Computed values

Crystal  Symmetry  System  Theory  Result
Pb4SSeTe2  C2/m  -0.75% uniaxial strain along [100]  LDA  calculated minimum direct band gap 0.314 eV
YZr2Co13C2 (yttrium zirconium cobalt carbide)  P6/mmm  -  PBE  unit cell dimension a 4.871 Å; unit-cell edge length c 10.59 Å